Computed values

Compound & System & Method & Remark & Reaction energy for uptake of the ligand [eV] \\
\hline
(100) surface of β-ZrF4 & reaction ZrH3* + F* + SiH4(g) → ZrH4* + SiH3F(g) at a top Zr atom (originally bonded to 6 F), periodic surface cell, 1.54 nm² in area & rev-vdW-DF2//r²SCAN+rVV10 & not checked against measurements & 1.07 \\
MgCl2 (10-14) surface & reaction Mg* + CO(g) → Mg(CO)* at a top Mg atom (originally bonded to 5 Cl), periodic surface cell, 1.56 nm² in area & ωB97M-V//r²SCAN+rVV10 & not checked against measurements & -0.39 \\
CoCl2 (10-14) surface & reaction Co(CO)* + CO(g) → Co(CO)2* at a top Co atom (originally bonded to 5 Cl), periodic surface cell, 1.49 nm² in area & rev-vdW-DF2//r²SCAN+rVV10 & not checked against measurements; another spin state is close in energy & -0.90 \\
amorphous HfO2 with 6.7 F per nm² & reaction Hf(CH3)3* + F* + Al(CH3)3(g) → Hf(CH3)4* + AlF(CH3)2(g) at a top Hf atom (originally bonded to 5 F and 1 O), 1.19 nm² cell & r²SCAN+rVV10 & not checked against measurements; a state may be metastable; one patch of a glass that a learned potential made; the surface is metastable, as it has a lower form & 1.19 \\
fluorinated (-111) surface of monoclinic HfO2 with 18.3 F atoms per nm² & reaction Hf(OCH3)* + F* + CH3OH(g) → Hf(OCH3)2* + HF(g) at a top Hf atom (originally bonded to already come out onto the surface, 6.3 Å from its site, and has 6 F), rebuilt surface structure, A_cell = 1.31 nm² & HSE06-D3(BJ)//r²SCAN+rVV10 & not checked against measurements; includes a rearrangement of the surface; the surface has many rebuilt forms, and lower ones may exist; the surface is metastable, as it has a lower form & 0.15 \\
(111)-oriented CuO with a clean surface & reaction Cu(hfac)* + Hhfac(g) → Cu(hfac)2* + H* (on O) at a top Cu atom (originally bonded to 3 O), periodic surface cell, 1.39 nm² in area & rev-vdW-DF2//r²SCAN+rVV10 & not checked against measurements; a state may be metastable; crowded by its periodic images; its electronic state is in doubt; r2SCAN+rVV10 distorts this crystal's cell & -0.85 \\
SnF4 (001) surface & reaction Sn(py)* + pyridine(g) → Sn(py)2* (py = pyridine) at a top Sn atom (originally bonded to 6 F), periodic surface cell, 1.65 nm² in area & HSE06-D3(BJ)//r²SCAN+rVV10 & not checked against measurements; a state may be metastable & -0.66 \\
HfF4(100) with one added HfF4 unit & reaction Hf* + TMEDA(g) → Hf(TMEDA)* (TMEDA = tetramethylethylenediamine) at the added Hf atom (originally bonded to 6 F), periodic surface cell, 1.52 nm² in area & rev-vdW-DF2//r²SCAN+rVV10 & not checked against measurements & -2.46 \\
amorphous AlF3 model & reaction Al* + F* + SiCl4(g) → AlCl* + SiFCl3(g) at a top Al atom (originally bonded to 5 F), periodic surface cell, 1.39 nm² in area & RPBE//r²SCAN+rVV10 & not checked against measurements; one site of one small amorphous model & -0.14 \\
Sc2O3 (bixbyite), (111) surface, no adsorbates & reaction Sc(acac)2* + Hacac(g) → Sc(acac)3* + H* (on O) at a top Sc atom (originally bonded to 5 O), periodic surface cell, 1.67 nm² in area & RPBE//r²SCAN+rVV10 & not checked against measurements; a state may be metastable; the last uptake includes an O atom's return to its site & 0.28 \\
(100)-oriented CaO with a clean surface & reaction Ca* + HCOOH(g) → Ca(HCOO)* + H* (on O) at a top Ca atom (originally bonded to 5 O), periodic surface cell, 1.37 nm² in area & RPBE//r²SCAN+rVV10 & not checked against measurements & -1.61 \\
bare Cr2O3(01-12) & reaction Cr* + Hacac(g) → Cr(acac)* + H* (on O) at a top Cr atom (originally bonded to 5 O), 1.32 nm² cell & rev-vdW-DF2//r²SCAN+rVV10 & not checked against measurements & -2.11 \\
fluorinated ZnO(10-10) in the wurtzite structure, 11.9×10¹⁴ F/cm² & reaction Zn(CO)* + CO(g) → Zn(CO)2* at a top Zn atom (originally bonded to 4 F and 1 O), periodic surface cell, 1.34 nm² in area & r²SCAN+rVV10 & not checked against measurements; a state may be metastable; the surface is metastable, as it has a lower form & -0.69 \\
(-111) surface of β-ZrF4 & reaction Zr(OCH3)* + F* + Si(CH3)3(OCH3)(g) → Zr(OCH3)2* + SiF(CH3)3(g) at a top Zr atom (originally bonded to 6 F), periodic surface cell, 1.80 nm² in area & r²SCAN+rVV10 & not checked against measurements & -0.25 \\
amorphous GaF3 & reaction Ga* + F* + Al(CH3)3(g) → Ga(CH3)* + AlF(CH3)2(g) at a top Ga atom (originally bonded to 5 F), 1.39 nm² cell & r²SCAN+rVV10 & not checked against measurements; one site of one small amorphous model & -1.74 \\
bare bixbyite In2O3(111) & reaction InCl3(CH3CN)* + CH3CN(g) → InCl3(CH3CN)2* at a top In atom (originally bonded to 5 O), 1.78 nm² cell & rev-vdW-DF2//r²SCAN+rVV10 & not checked against measurements; a state may be metastable & -0.83 \\
a-SiO2 surface, F surface density 4.1 nm⁻² & reaction Si* + F* + SiI4(g) → SiI* + SiFI3(g) at a top Si atom (originally bonded to 3 O and 1 F), periodic surface cell, 1.45 nm² in area & RPBE//r²SCAN+rVV10 & not checked against measurements; one patch of a glass that a learned potential made & 0.25 \\
fluorine-passivated β-Ga2O3(010) with 11.6 fluorine atoms per nm² & reaction GaI2* + F* + HI(g) → GaI3* + HF(g) at a top Ga atom (originally bonded to 3 F and 2 O), periodic surface cell, 1.37 nm² in area & rev-vdW-DF2//r²SCAN+rVV10 & not checked against measurements; a state may be metastable; the surface is metastable, as it has a lower form & -0.39 \\
LaF3 (0001) surface & reaction La(CH3)* + F* + CH4(g) → La(CH3)2* + HF(g) at a top La atom (originally bonded to 9 F), periodic surface cell, 1.33 nm² in area & HSE06-D3(BJ)//r²SCAN+rVV10 & not checked against measurements & 2.90 \\
amorphous AlOF model & reaction Al(OCH3)* + F* + CH3OH(g) → Al(OCH3)2* + HF(g) at a top Al atom (originally bonded to 4 F and 2 O), rebuilt surface structure, A_cell = 1.39 nm² & r²SCAN+rVV10 & not checked against measurements; one site of one small amorphous model & 0.17 \\
adatom on Rh(111) & reaction Rh* + Hhfac(g) → Rh(hfac)* + 0.5 H2(g) at the added Rh atom (originally bonded to 3 Rh), periodic surface cell, 1.55 nm² in area & rev-vdW-DF2//r²SCAN+rVV10 & not checked against measurements; its electronic state is in doubt; r2SCAN+rVV10's magnetism here may be an artefact & -1.48 \\
(100)-oriented MgO with a clean surface & reaction Mg* + Htfac(g) → Mg(tfac)* + H* (on O) (tfac = trifluoroacetylacetonate) at a top Mg atom (originally bonded to 5 O), periodic surface cell, 1.41 nm² in area & HSE06-D3(BJ)//r²SCAN+rVV10 & not checked against measurements & -1.82 \\
AlN(0001), with three F for every four top Al atoms & reaction AlCl2* + F* + HCl(g) → AlCl3* + HF(g) at a top Al atom (originally bonded to 3 N and 3 F), periodic surface cell, 1.33 nm² in area & HSE06-D3(BJ)//r²SCAN+rVV10 & not checked against measurements; the polar slab has an unscreened field & -0.17 \\
LaCl3 (10-10) surface & reaction La* + Cl* + Hhfac(g) → La(hfac)* + HCl(g) at a top La atom (originally bonded to 8 Cl), periodic surface cell, 1.96 nm² in area & r²SCAN+rVV10 & not checked against measurements & -0.20 \\